Simulation summary

interstitial oxygen near the interface between HfO2 and Si(001), 3.5 Å into the Si from interface 1, the upper (001) face of Si against HfO2, bonded to 2 Si at charge 0 by r²SCAN (remark: one site in one model; shallow levels aren't counted) -> charge state of lowest formation energy over the whole Si band gap 0.00 e
interstitial oxygen near the interface between Si4O5N2 and Si(001), 0.5 Å into the amorphous Si4O5N2 from interface 2, bonded to 2 Si at charge 0 by r²SCAN (remark: one site in one model; shallow levels aren't counted; the defect moves or rebonds away from this site) -> charge state of lowest formation energy over the whole Si band gap 0.00 e